With PET-OMAD, anharmonic (SCPH) (on a structure that the potential relaxed and DFT didn't), we obtain for In₂SeS (space group R-3m) (temperature: 300) a lowest static phonon frequency in the supercell at room temperature (SCPH, machine-learned potential) of 38 1/cm, a lowest static phonon frequency among unit-cell-doubling modes at room temperature from SCPH using a machine-learning interatomic potential of 39 1/cm, a SCPH anharmonicity score at room temperature computed with a machine-learned interatomic potential of 0.41, a MLIP-based SCPH lattice vibrational free energy at room temperature of -58.8 meV atom⁻¹ and an onset temperature of phonon stability (SCPH, ML potential) of 0.0 K. Calculations on MgPdO₃ (magnesium palladium oxide) (space group R-3) (temperature: 300) with PET-OMAD, anharmonic (SCPH), on a structure that the potential relaxed and DFT didn't yield a lowest static phonon frequency in the supercell at room temperature (SCPH, machine-learned potential) of 77 1/cm, a lowest static phonon frequency among unit-cell-doubling modes at room temperature from SCPH using a machine-learning interatomic potential of 98 1/cm, a SCPH anharmonicity score at room temperature computed with a machine-learned interatomic potential of 0.19, a MLIP-based SCPH lattice vibrational free energy at room temperature of 53.3 meV atom⁻¹ and an onset temperature of phonon stability (SCPH, ML potential) of 0.0 K.